Computed values

Task: estimate the transition-state theory on r2SCAN+rVV10 result for the reaction Si-O + H2 → Si-H + H-O of one molecule with one Si-O bond in Si4O5N2 in the amorphous state (attack on Si bonded to 2 O and 2 N, cleaving one typical 1.63 Å bond to O that bridges 2 Si at 152°) (remark: not checked against measurements; a learned potential made the glass; the highest of 2 saddles; no tunnelling or back reaction).
Answer: decadic logarithm of the kinetic prefactor in s⁻¹ with the zero-point vibrational term at 25 °C 8.3, intrinsic rate constant at 400 °C with the molecule in place at the bond (log10 of the value in s⁻¹) -13.0, log₁₀ k_eff (effective rate per bond in s⁻¹, equilibrium with 1 bar gas, 400 °C) -14.8, decadic logarithm of the kinetic prefactor in s⁻¹ with the zero-point vibrational term at 400 °C 8.6, intrinsic rate constant at 900 °C with the molecule in place at the bond (log10 of the value in s⁻¹) -3.9 and log₁₀ k_eff (effective rate per bond in s⁻¹, equilibrium with 1 bar gas, 900 °C) -5.8

Task: estimate the transition-state theory on r2SCAN+rVV10 result for the reaction Si-O + NH3 → Si-NH2 + H-O of one molecule with one Si-O bond in Zn2SiO4 in the amorphous state (at a 1.63 Å scissile bond chosen as representative, where the attacked silicon has 4 O ligands and the leaving oxygen binds 1 Si and 2 Zn at 124° and 129° to the bond) (remark: not checked against measurements; a learned potential made the glass; other bonds change too; includes the molecule's move from another atom, where it may react more easily; the attacked bond doesn't fully break; no tunnelling or back reaction).
Answer: decadic logarithm of the kinetic prefactor in s⁻¹ with the zero-point vibrational term at 25 °C 14.3, decadic logarithm of the kinetic prefactor in s⁻¹ with the zero-point vibrational term at 400 °C 13.5 and decadic logarithm of the kinetic prefactor in s⁻¹ with the zero-point vibrational term at 900 °C 13.3

Q: What does transition-state theory on r2SCAN+rVV10 give for the reaction Si-N + HBr → Si-Br + H-N of one molecule with one Si-N bond in a-SiOCN (11 at.% H, Si40O40N18C10H14 supercell) (at one Si–N bond taken as typical, 1.74 Å long and at 107° and 139° to the leaving atom's other bonds, attacked Si coordinated to 3 O and 1 N, leaving N to 1 H and 2 Si) (remark: not checked against measurements; the glass is a bond-switching model; the attacked bond doesn't fully break; no tunnelling or back reaction)?
A: The decadic logarithm of the kinetic prefactor in s⁻¹ with the zero-point vibrational term at 25 °C is 12.6, the intrinsic rate constant at 400 °C with the molecule in place at the bond (log10 of the value in s⁻¹) is -4.6, the log₁₀ k_eff (effective rate per bond in s⁻¹, equilibrium with 1 bar gas, 400 °C) is -8.5, the decadic logarithm of the kinetic prefactor in s⁻¹ with the zero-point vibrational term at 400 °C is 12.2, the intrinsic rate constant at 900 °C with the molecule in place at the bond (log10 of the value in s⁻¹) is 2.5 and the log₁₀ k_eff (effective rate per bond in s⁻¹, equilibrium with 1 bar gas, 900 °C) is -2.7.

Task: estimate the transition-state theory on r2SCAN+rVV10 result for the reaction Si-H + HCl → Si-Cl + H2 of one molecule with one Si-H bond in SiN:H (Si-rich, amorphous, H content 13 at.%, model Si52N56H16) (1.48 Å bond taken as typical, attacked Si (1 H, 2 N, 1 Si), leaving H (1 Si)) (remark: not checked against measurements; the glass is a bond-switching model; the highest of 2 saddles; a higher saddle may lie on the way; no tunnelling or back reaction).
Answer: decadic logarithm of the kinetic prefactor in s⁻¹ with the zero-point vibrational term at 25 °C 13.8, intrinsic rate constant at 400 °C with the molecule in place at the bond (log10 of the value in s⁻¹) 6.2, log₁₀ k_eff (effective rate per bond in s⁻¹, equilibrium with 1 bar gas, 400 °C) -5.3, decadic logarithm of the kinetic prefactor in s⁻¹ with the zero-point vibrational term at 400 °C 13.7, intrinsic rate constant at 900 °C with the molecule in place at the bond (log10 of the value in s⁻¹) 9.5 and log₁₀ k_eff (effective rate per bond in s⁻¹, equilibrium with 1 bar gas, 900 °C) -0.2

Q: What does transition-state theory on r2SCAN+rVV10 give for the reaction Zn-O + H2 → Zn-H + H-O of one molecule with one Zn-O bond in InGaZnO4 in the amorphous state (Zn–O scission at a site chosen as representative, 1.99 Å bond, target Zn bound to 4 O, leaving-group O shared by 3 Zn and 1 In at 107°, 108° and 126° to the cleaved bond) (remark: not checked against measurements; a learned potential made the glass; other bonds change too; reducing the cations instead may be far more favourable; no tunnelling or back reaction)?
A: The decadic logarithm of the kinetic prefactor in s⁻¹ with the zero-point vibrational term at 25 °C is 14.0, the decadic logarithm of the kinetic prefactor in s⁻¹ with the zero-point vibrational term at 400 °C is 13.4 and the decadic logarithm of the kinetic prefactor in s⁻¹ with the zero-point vibrational term at 900 °C is 13.2.

Q: What does transition-state theory on r2SCAN+rVV10 give for the reaction Si-O + H2S → Si-SH + H-O of one molecule with one Si-O bond in amorphous SiO2 with one OH group to six Si (modelled as Si36O75H6) (at one 1.61 Å bond picked for a low transition state, with the attacked Si bonded to 4 O, and the leaving O to 2 Si at an angle of 140° to the bond) (remark: not checked against measurements; the glass is a bond-switching model; the highest of 2 saddles; rough, as the saddle's unstable mode wasn't resolved; no tunnelling or back reaction)?
A: The decadic logarithm of the kinetic prefactor in s⁻¹ with the zero-point vibrational term at 25 °C is 10.0, the intrinsic rate constant at 400 °C with the molecule in place at the bond (log10 of the value in s⁻¹) is -1.4, the log₁₀ k_eff (effective rate per bond in s⁻¹, equilibrium with 1 bar gas, 400 °C) is -4.2, the decadic logarithm of the kinetic prefactor in s⁻¹ with the zero-point vibrational term at 400 °C is 10.4, the intrinsic rate constant at 900 °C with the molecule in place at the bond (log10 of the value in s⁻¹) is 3.8 and the log₁₀ k_eff (effective rate per bond in s⁻¹, equilibrium with 1 bar gas, 900 °C) is -0.2.

Q: What does transition-state theory on r2SCAN+rVV10 give for the reaction Si-N + H2 → Si-H + H-N of one molecule with one Si-N bond in hydrogenated amorphous silicon carbonitride (SiCN:H) with 21% H (modelled as Si46N32C26H28) (at one 1.74 Å bond picked as typical, with the attacked Si bonded to 2 N and 2 C, and the leaving N to 3 Si at angles of 90° and 129° to the bond) (remark: not checked against measurements; the glass is a bond-switching model; other bonds change too; the highest of 2 saddles; the attacked bond doesn't fully break; no tunnelling or back reaction)?
A: The decadic logarithm of the kinetic prefactor in s⁻¹ with the zero-point vibrational term at 25 °C is 12.9, the decadic logarithm of the kinetic prefactor in s⁻¹ with the zero-point vibrational term at 400 °C is 12.7 and the decadic logarithm of the kinetic prefactor in s⁻¹ with the zero-point vibrational term at 900 °C is 12.5.

Task: estimate the transition-state theory on r2SCAN+rVV10 result for the reaction Si-CH3 + CH3OH → Si-OCH3 + CH4 of one molecule with one Si-CH3 bond in organosilicate glass (SiCOH) with one methyl group to three Si (modelled as Si30C10O55H30) (at one 1.84 Å bond picked as typical, with the attacked Si bonded to 3 O and 1 C, and the leaving C to 3 H and 1 Si at angles of 109°, 111° and 112° to the bond) (remark: not checked against measurements; the glass is a bond-switching model; no tunnelling or back reaction).
Answer: decadic logarithm of the kinetic prefactor in s⁻¹ with the zero-point vibrational term at 25 °C 14.6, intrinsic rate constant at 400 °C with the molecule in place at the bond (log10 of the value in s⁻¹) -1.1, log₁₀ k_eff (effective rate per bond in s⁻¹, equilibrium with 1 bar gas, 400 °C) -6.9, decadic logarithm of the kinetic prefactor in s⁻¹ with the zero-point vibrational term at 400 °C 13.4, intrinsic rate constant at 900 °C with the molecule in place at the bond (log10 of the value in s⁻¹) 4.8 and log₁₀ k_eff (effective rate per bond in s⁻¹, equilibrium with 1 bar gas, 900 °C) -1.9